{"compound": "pristine Ru(0001) compared to a-SiO2 with a surface OH density of 4.1 per nm²", "system": "initial uptake of tetrakis(ethylmethylamido)hafnium after the inhibitor butanal (100 Pa; a full layer wherever it stays), precursor supplied at 10 Pa", "method": "transition-state theory on optB88-vdW//r2SCAN+rVV10 (no better than guessing on published processes)", "remark": "r2SCAN+rVV10 missed its lab check on sticking probabilities; first steps on ideal surfaces, not a film's selectivity; one patch of a glass that a learned potential made; the slab has a lower form; this approach missed its lab check on selectivity; uptake on Ru(0001) may be too high; uptake on SiO2 may be too high", "log10 of the uptake rate on Ru(0001) over that on SiO2 (150 °C)": -13.4, "log10 of the uptake rate on Ru(0001) over that on SiO2 (250 °C)": -12.9, "log10 of the uptake rate on Ru(0001) over that on SiO2 (350 °C)": -12.5}